Simulation summary

We ran PBEsol on the band of the rock of SiH2 bonded to C and Cl (mixed with the antisymmetric Si-C stretch of C bonded to four Si; skeletal bend at Si bonded to C, Cl and two Si; one mode per cell) at the reacting site after the step SiH2Cl2(g) → SiH2Cl* + Cl* (at the two atoms of one dimer (bare Si and bare C)) on Si(001)-(2×1) surface terminated with hydrogen except at the reaction site (slab model with a cell area of 2.4 nm²) (remark: the product may have lower forms) and found that its wave number (harmonic) is 615 cm^-1.
We ran r²SCAN+rVV10 on the band of the rock of CH3 bonded to N (mixed with the rock of CH3 bonded to C; the lower in wavenumber of 2 such; 4 modes per cell) at the reacting site after the step O-H* + O-Hf(NEtMe)3* → (O)2Hf(NEtMe)2* + HNEtMe (earlier: Hf(NEtMe)4 binds at O-H and loses NEtMe as HNEtMe) on a-SiO2 (4.1 OH/nm²) (slab model with a cell area of 1.5 nm²) (remark: such values missed their lab check in r2SCAN+rVV10; one small patch, and a learned potential made the glass; the product may have lower forms) and found that its intensity-weighted mean harmonic frequency is 1112 cm^-1.
We ran rev-vdW-DF2 on the band of the symmetric N-H stretch of NH2 bonded to Mo (one mode per cell) at the reacting site after the step N-MoF5* + NH3 → N-MoF4(NH2)* + HF (earlier: MoF6 binds at N-H and loses F as HF; one surface proton had also moved) on β-phase Si3N4 (0001) surface with areal densities of 6.0 NH2/nm² and 6.0 NH/nm² (slab model with a cell area of 1.5 nm²) (remark: such values missed their lab check in r2SCAN+rVV10; the product may have lower forms) and found that its wave number (harmonic) is 3392 cm^-1.